## (001)-oriented polar orthorhombic HfO2 (space group Pca2_1) between short-circuited titanium-terminated TiN(111) electrodes, 8 cation planes thick, rock-salt TiN strained to fit the film, abrupt single-domain model, polarization counted from cubic fluorite, with 1/2 O removed and 1/2 N added for each outermost cation at its top interface, polarized away from the top interface
TASK on r²SCAN+rVV10 geometries results
remark: not checked against measurements
normal component of the electric field within the film (negative if directed against the polarisation): -1.6 MV/cm

## slab model of the tetragonal ZrO2 (100) surface (P42/nmc, free-standing, 8 cation layers), indexing cell: 3.6 × 3.6 × 5.2 Å, adsorbate: O (as peroxide), coverage per face: 3 O per 37 Å² cell
r²SCAN+rVV10 results
remark: not checked against measurements; it may have no barrier to the lower form; only metastable; the k-mesh can miss a band edge
ionisation energy on the higher-vacuum-level side: 7.56 eV
lower of the two faces' vacuum levels minus the valence band edge energy: 7.17 eV
EA (higher-vacuum-level surface): 4.56 eV
electron affinity relative to the lower of the film's two vacuum levels: 4.16 eV
computed band gap (counting any surface states): 3.00 eV

## Pt on Si's site near the interface of SiO2 on Si(001) (model 3), 3.4 angstroms inside the silicon from interface 1
r2SCAN results
remark: one site in one model; one charge is only metastable
(+1/0) charge transition level above the Si VBM: -0.18 eV
(-1/-2) charge transition level above the Si VBM: 1.04 eV

## amorphous Ga2O3, random O atom, defect-free
r²SCAN with half a core hole results
remark: such values missed their lab check; a learned potential made the glass
O K-edge XAS onset energy averaged over 64 sites (at a cross section of 0.25 Mb, broadened by 1 eV, aligned to the experimental ZnO peak): 532.93 eV
photon energy at which the O K-edge absorption cross-section rises to 0.25 Mb (lowest of 64 sites, 1 eV broadening, calibrated on the experimental ZnO peak): 531.88 eV
max E_onset of the O K edge (64 sites, σ_abs = 0.25 Mb, broadening 1 eV, aligned to exp. ZnO peak): 533.96 eV
1σ(E_onset) for O K-edge absorption over 64 sites: 0.41 eV
site-averaged O K-edge XANES onset energy (3 sites with 2 Ga nearest neighbors, 0.25 Mb cross-section criterion, 1 eV broadening, energy scale aligned with the measured ZnO peak): 532.06 eV
site-averaged O K-edge XANES onset energy (56 sites with 3 Ga nearest neighbors, 0.25 Mb cross-section criterion, 1 eV broadening, energy scale aligned with the measured ZnO peak): 532.98 eV

## beta-Si3N4, Tc substitutional on Si (Tc_Si), μ_tot(q = -2) = 1 μB, μ_tot(q = -3) = 0 μB, q = -3 in a metastable atomic configuration
HISS results
remark: one charge is never the lowest (negative U); a lower electronic state was found; such barriers missed their lab check, and real ones can be far lower
classical electron-capture energy barrier from the crossing of the configuration-coordinate curves, initial charge -2: 0.20 eV
Marcus barrier height for electron trapping at the defect with charge -2: 0.19 eV

## alpha-Al2O3 [#167], pair made of a C substitutional on Al and an O vacancy defect (C_Al–Vac_O), μ_tot(q = +1) = 0 μB, μ_tot(q = 0) = 1 μB, q = +1 in a metastable atomic configuration
HSE06 results
remark: it has rearranged away from the named sites; one charge is never the lowest (negative U)
generalised configuration coordinate offset ΔQ between the +1 and 0 charge states: 1.61 amu^½ Å
largest atomic displacement between the +1 and 0 charge states: 0.17 angstrom

## amorphous 2:1:2 indium-gallium-zinc oxide, O atom (bonded to 1 In, 2 Ga and 1 Zn; 2.91 Å from the defect) at an O vacancy with one H 3.5 Å away (charge -1; as H on metal; the missing O was bonded to 1 In, 1 Ga and 1 Zn; the metals nearest to the vacant site are Zn at 1.7 Å, In at 1.9 Å, In at 2.4 Å, Zn at 3.3 Å and In at 3.4 Å)
r2SCAN results
remark: not checked against measurements; a learned potential made the glass; it may ionize in a larger cell; metals trap two of the electrons, and in HSE06 such forms are almost never as stable as charge +1; without the cell's charged background, about 0.2 eV higher per unit of positive charge; with the core hole its sign may differ
initial-state ΔBE(O 1s) vs. the O mean in the defect-free film: 0.88 eV
change in the atom's initial-state O 1s binding energy on introducing the defect: 0.04 eV

## the second transition state in the aqueous cleavage of the Al-O bond of Al(OH)2(H2O)-OAl(OH)2(H2O) (a cluster model of Al2O3) by acetic acid, 3 further explicit waters, etchant at 1 mol/L, a path on which the metal first binds the new group; at this point: Al-O breaks
ωB97M-V/SMD//B3LYP-D4 results
WBI(Al–O_leaving): 0.10